First-principles data

When Hf3Zr3CoBi2 (P-62m) is calculated with GGA-PBEsol, the density of states within about 0.2 eV of the Fermi energy is 0.740 states/eV per atom.
We ran vdW-DF-C09 on NiAgB2Cl8 (P-3m1) and found that its spin polarization near the Fermi level is -99.78 % and its max. atomic spin moment ms is 0.887 μB.
We ran HSE06 on NbW5Mo (Fmm2) (+1% biaxial strain in the (010) plane) and found that its calculated bandgap is 0.00 eV.
When V2Sn3S10 (C2/m) is calculated with HSE06+D3(BJ), the density of states within about 0.4 eV of the Fermi energy is 0.296 states/eV per atom.